DFT results

- ordered Cd0.5Zn0.5S (P3m1): r2SCAN electron effective mass in the ab plane 0.19 m0, electron m* (∥ c) 0.17 m0